Calculated properties

TaS2, sheet, two layers, parallel, S over S by r2SCAN+D3(BJ) -> a-axis length 3.368 Å, mean NN distance 2.466 Å, vertical distance between the top and bottom atoms 9.520 Å, centre-to-centre interlayer spacing 6.482 Å
Bi<sub>2</sub>Se<sub>2</sub>Te, 2D sheet by PBE+D3(BJ) -> a-axis length 4.198 Å, mean NN distance 2.940 Å, vertical distance between the top and bottom atoms 7.318 Å
Ag by PBE -> a-axis length 4.146 Å, density 10.05 g/cc, mean NN distance 2.932 Å, mean bond length at the Ag site for 12-fold coordination 2.932 Å [expt.: a = 4.09 Å (fcc), density = 10.5 g/cm³ (bulk)]
GaSe, 2D sheet, parallel bilayer, Se-on-Ga stacking by r2SCAN+D3(BJ) -> a-axis length 3.753 Å, mean NN distance 2.444 Å, vertical distance between the top and bottom atoms 12.77 Å, centre-to-centre interlayer spacing 8.020 Å